- the reaction NbI3* → NbI2* + I* on Si-terminated NbSi2(10-12): rev-vdW-DF2 Nb-I bond length in the transition state (breaking bond) 3.44 Å, transition-state imaginary-mode wavenumber with immobile slab atoms, sign dropped 51 1/cm, net charge on the adsorbate at the saddle point (Bader partitioning) -0.22 e, ZPE correction to Ea,fwd -0.01 eV